Calculated properties

Formula	Symmetry	Case	Method	Result
HfPtGa	F$\bar{4}$3m	-	r2SCAN meta-GGA	magnetic moment 0.24 μB/atom
spinel HgAl$_{2}$S$_{4}$	-	(110) slab	r2SCAN meta-GGA	surface energy 0.55 J/m2